According to r²SCAN, an O atom (bonded to 1 Ga and 3 Zn; 2.47 Å from the defect) at interstitial H (charge -1; as a hydroxyl; nearest metals Zn at 2.3 Å, Zn at 2.4 Å, Ga at 2.4 Å, Zn at 2.7 Å and Zn at 2.9 Å) in amorphous In-Ga-Zn-O (In:Ga:Zn = 1:3:6) (remark: such values missed their lab check; a learned potential made the glass; metals trap two of the electrons, and in HSE06 such forms are almost never as stable as charge +1) has a NQCC C_Q for ¹⁷O of -1.81 MHz and an asymmetry parameter of the nuclear quadrupole interaction of 0.65.